As3Ga4InP2 (space group Imm2)
functional: PET-MAD-S 1.6 (machine-learned potential)
formation energy: -0.44 eV per atom

NaLi2AgI4 (space group Aem2)
functional: hybrid DFT (HSE06)
formation energy: -1.19 eV per atom